Calculated properties

At the PW6B95-D3(BJ)//ωB97X-D3(BJ) level, the gas-phase protolysis MoHCp(CO)3 + HCl → MoHCl(CO)3 + CpH (remark: the same calculation in ωB97M-V missed its lab check on transition metals' reaction enthalpies) shows a reaction enthalpy at 298 K of 137.5 kJ/mol.
According to PW6B95-D3(BJ)//ωB97X-D3(BJ), the homogeneous gas reaction in which Al(C₂H₅)₂(CH₃) and Zn(C₂H₅)₂ swap ligands to yield Al(C₂H₅)₃ and Zn(C₂H₅)(CH₃) (remark: not checked against measurements) has a reaction enthalpy at 298 K of -2.5 kJ/mol.
According to ωB97M-V//ωB97X-D3(BJ), the reaction of SiHCl(OCH₃)₂ with CH₃OH to form SiH(OCH₃)₃ and HCl in the gas phase has a reaction enthalpy at 298 K of -9.3 kJ/mol, a Gibbs energy of reaction at 100 °C and 1 bar of -2.7 kJ/mol, a Gibbs energy of reaction at 200 °C and 1 bar of -0.3 kJ/mol, a Gibbs energy of reaction at 300 °C and 1 bar of 2.1 kJ/mol and a Gibbs energy of reaction at 400 °C and 1 bar of 4.4 kJ/mol.
According to PBE0-D3(BJ)//ωB97X-D3(BJ), the reaction of MoOCl₂F₂ with HF to form MoOClF₃ and HCl in the gas phase (remark: the same calculation in ωB97M-V missed its lab check on transition metals' reaction enthalpies) has a reaction enthalpy at 298 K of -10.9 kJ/mol.